Q: What does DFT-r2SCAN give for NaAg<sub>4</sub>Cl<sub>5</sub> (space group #139) (uniaxial strain ∥ [001]: -0.75%)?
A: The strain energy is 0.175 meV per atom and the σ (uniaxial, tension positive) is -0.351 GPa.

Q: What does r²SCAN+SOC give for Ru<sub>2</sub>Ni<sub>3</sub>Ag (space group #123)?
A: The theoretical band-gap energy is 0.0 eV.

Q: What does DFT-r2SCAN give for Ga3BP4 (space group Amm2)?
A: The mean atomic volume is 18 Å^3/atom.

Task: estimate the GW (G0W0 from HSE06) result for InPS<sub>3</sub>Se (space group #1) ([001] axis strained by +3%, remaining dimensions unchanged).
Answer: theoretical direct band gap 3.992 eV